Calculated properties

LAK with a full core hole on r2SCAN geometries run on amorphous InGaZnO4 of low density (5.24 g/cm³), O atom (neighbours Ga at 1.83 Å (which has 4 O), In at 2.05 Å (5 O), In at 2.18 Å (6 O)), defect-free, quenched sample 4, 1 eV broadening, energy scale calibrated to ZnO's measured peak (remark: not checked against measurements; a learned potential made the glass) finished: cross section at the 1st of 3 maxima in the O K-edge NEXAFS spectrum = 1.07 Mb, oxygen K-edge photoabsorption cross section at peak 2 of 3 = 0.74 Mb, O K-edge absorption cross section at the 3rd of 3 peaks = 0.34 Mb